## Ce5N6Th in C2/m
DFT-r2SCAN results
DOS at E_F with SOC: 0.82 per eV per atom

## Br4CsLiPb in P21/m
DFT-HSE06 results
computed E_g^dir: 4.43 eV
computed SOC-corrected band gap: 3.66 eV
computed minimum vertical band gap in the presence of SOC: 3.73 eV

## rock-salt DyP
DFT-r2SCAN results
electronic density of states at the Fermi level N(E_F): 0.081 per eV per atom

## B2BaO6Sr2 in C2/m
r²SCAN + spin-orbit coupling results
valence-band spin-splitting energy: 0.00 meV
valence-band spin-splitting coefficient α: 0.00 eV Å
spin splitting of the conduction band: 0.00 meV
spin-splitting parameter α of the conduction band: 0.00 eV Å

## CuSi2Y in P21/m
DFT-r2SCAN results
⟨q_Bader⟩(Y): 1.67 e
⟨q_Bader⟩(Cu): -0.58 e
⟨q_Bader⟩(Si): -0.54 e

## Au4GaSr in Cmcm
DFT-r2SCAN results
Bader volume averaged over Sr sites: 17.3 Å3
Bader volume averaged over Au sites: 23.2 Å3
Bader volume averaged over Ga sites: 13.9 Å3

## Ca12InZn6 in Im-3
DFT-r2SCAN results
ΔH_f: -0.2 eV per atom

## BMn3 in Cmcm
DFT-r2SCAN results
Bader volume averaged over Mn sites: 11.0 Å3
Bader volume averaged over B sites: 10.0 Å3